Computed values

r2SCAN+rVV10 gives LaPtGe in I41md a magnetization M of 0.00 μB per atom. HSE06 gives rutile ZnF2 in P42/mnm a calculated band-gap energy of 6.19 eV. Experimentally, it has a band gap of 7.0 eV.